We ran B3LYP-D4/C-PCM with 12 explicit outer waters on aqueous-phase [MnCl(OH)(H2O)4] (octahedrally coordinated, sextet spin state) and found that its mean Mn–Cl bond distance is 2.541 Å, its Mn–O(H) bond length (avg.) is 2.132 Å, its average Mn–OH₂ bond length is 2.275 Å, its number of solute–H···OH₂ hydrogen bonds to the outer waters is 8 and its number of hydrogen bonds accepted from outer-sphere water molecules is 5.